Calculated properties

Zr₁₂In₂BiSb [Fm-3, cubic] by optB88-vdW (remark: doubtful: it includes the strain energy of another functional's geometry) -> energy relative to the composition-weighted average of Zr₆InBi and Zr₆InSb in their Pm-3 forms -4.283 meV atom⁻¹